Calculated properties

* R-3m MoB2(10-11) on R3m GeTe(11-20): r2SCAN+rVV10 (remark: this method failed a lab check: work of separation) work of separation 2.05 J/m²
* F-43m BeTe(110) on F-43m InP(110): r2SCAN+rVV10 work of separation 1.45 J/m², shortest distance across 2.14 Å, interface dipole 0.05 eV
* ζ-Fe2N-structured W2C(101)/Pd(001) interface: r2SCAN+rVV10 work of separation 4.31 J/m², work of adhesion (at most twice the metal's surface energy) 4.20 J/m², contact angle 0 degrees, spacing 1.78 Å
* rock salt-structured MgO(110)/Pd(111) interface: r2SCAN+rVV10 (remark: this method failed a lab check: a work of adhesion's change between two substrates) work of separation 2.08 J/m², work of adhesion (at most twice the metal's surface energy) 2.08 J/m², contact angle 84 degrees [experimental value: Pd on MgO: work of adhesion = 1.11 J/m² ((100) face, solid metal particles, ultrahigh vacuum, HRTEM particle shape)]
* Fm-3m Pb(111) on P-3m1 SrZn2P2(0001): r2SCAN+rVV10 (remark: this method failed a lab check: work of separation) work of separation 0.71 J/m²
* Fddd TiGe2(010) on P6/mmm ThIr5(10-10): r2SCAN+rVV10 work of separation 3.42 J/m², shortest distance across 2.42 Å, contact potential -1.07 eV
* delafossite-structured PtCoO2(01−12)/Ta(110) interface: r2SCAN+rVV10 (remark: this method failed its lab check) work of separation 4.20 J/m², work of adhesion (at most twice the metal's surface energy) 4.20 J/m², contact angle 62 degrees
* P-62m Pd2Si(11-21) on I4/mcm Mo5Si3(101): r2SCAN+rVV10 work of separation 3.80 J/m², shortest distance across 2.48 Å, contact potential 0.82 eV
* Pnma Ca2Ge(100) on P4_12_12 TeO2(101): r2SCAN+rVV10 work of separation 2.66 J/m², shortest distance across 2.24 Å, interface dipole -3.09 eV
* Fm-3m Pb(110) on P-4m2 InGaAs2(100) [zincblende (110)]: r2SCAN+rVV10 (remark: this method failed a lab check: work of separation) work of separation 0.70 J/m²
* Fm-3m CaS(100) on C2/m Gd3BiO3(100): r2SCAN+rVV10 work of separation 0.79 J/m², shortest distance across 2.36 Å, interface dipole -0.46 eV
* Fd-3m MgAl2O4(110) on Cmce P(010): r2SCAN+rVV10 work of separation 0.41 J/m², shortest distance across 2.66 Å, interface dipole 0.57 eV
* C2/m TaTe2(20-1) on P-6m2 MoP(0001): r2SCAN+rVV10 work of separation 2.12 J/m², shortest distance across 2.68 Å, contact potential 0.72 eV
* C2/c SrAl4O7(001) on Fm-3m Mg2Si(110): r2SCAN+rVV10 work of separation 1.50 J/m², shortest distance across 1.99 Å, interface dipole -0.21 eV
* Pa-3 PdAs2(110) on I4_1/amd CaCrO4(101): r2SCAN+rVV10 (remark: this method failed a lab check: work of separation) work of separation 0.42 J/m²
* P42/mnm MgF2(110) on Fm-3m K2S(110): r2SCAN+rVV10 work of separation 0.52 J/m², shortest distance across 2.46 Å, interface dipole 1.85 eV
* V(110) on IrSi(011) (MnP structure): r2SCAN+rVV10 (remark: this method failed its lab check) work of separation 4.73 J/m², work of adhesion (at most twice the metal's surface energy) 4.73 J/m², contact angle 52 degrees
* Fm-3m Pt(111) on Pnma GdAlO3(110): r2SCAN+rVV10 (remark: this method failed a lab check: work of separation) work of separation 1.44 J/m²
* ThH2-structured Pt2Si(112)/AgMg(110) interface: r2SCAN+rVV10 (remark: this method failed its lab check) work of separation 2.71 J/m², work of adhesion (at most twice the metal's surface energy) 2.18 J/m², contact angle 0 degrees
* Fm-3m Co2MnSi(110) on P-43m Cu3NbSe4(110): r2SCAN+rVV10 (remark: this method failed a lab check: work of separation) work of separation 1.43 J/m²
* I-42m Ag2ZnSnS4(001) on P42/mbc PdSe(001): r2SCAN+rVV10 work of separation 1.19 J/m², shortest distance across 2.35 Å, interface dipole -0.81 eV
* Fm-3m ScAs(100) on I4/mmm TiH2(101): r2SCAN+rVV10 work of separation 1.30 J/m², shortest distance across 2.09 Å, contact potential 0.22 eV
* R-3m Bi3Se4(0001) on C2/c Bi2Se3O10(110): r2SCAN+rVV10 (remark: this method failed a lab check: work of separation) work of separation 0.17 J/m²
* rutile-structured IrO2(100)/Au(111) interface: r2SCAN+rVV10 work of separation 1.61 J/m², work of adhesion (at most twice the metal's surface energy) 1.61 J/m², contact angle 72 degrees, spacing 1.76 Å
* Pnma ZrGe(010) on P2_1/c MoO2(10-1): r2SCAN+rVV10 work of separation 2.04 J/m², shortest distance across 1.99 Å, contact potential -1.18 eV
* Fm-3m Cu(111) on Cc Cu2GeSe3(010): r2SCAN+rVV10 (remark: this method failed a lab check: work of separation) work of separation 1.69 J/m²
* R-3c Al2O3(0001) on C2/c Y2SiO5(11-1): r2SCAN+rVV10 work of separation 2.00 J/m², shortest distance across 1.73 Å, interface dipole 0.27 eV
* I4/mcm Fe2B(211) on Fd-3m Si(110): r2SCAN+rVV10 (remark: this method failed a lab check: work of separation) work of separation 3.21 J/m²
* MnP-structured NiGe(011)/Ag(111) interface: r2SCAN+rVV10 work of separation 1.92 J/m², work of adhesion (at most twice the metal's surface energy) 1.92 J/m², contact angle 57 degrees, spacing 1.97 Å
* Im-3m Cr(100) on I-42m Ag2BaGeS4(001): r2SCAN+rVV10 (remark: this method failed a lab check: work of separation) work of separation 1.98 J/m²
* I4/mmm MoSi2(001) on Pnma Ru4Si3(001): r2SCAN+rVV10 work of separation 3.95 J/m², shortest distance across 2.23 Å, contact potential 0.04 eV
* rock salt-structured CaO(001)/Ag(111) interface: r2SCAN+rVV10 (remark: this method failed a lab check: a work of adhesion's change between two substrates) work of separation 0.74 J/m², work of adhesion (at most twice the metal's surface energy) 0.74 J/m², contact angle 114 degrees